Calculated properties

## MgS2SeZn2 (I-4m2)
PBEsol results
remark: without LO-TO splitting
highest zone-center phonon: 363 cm-1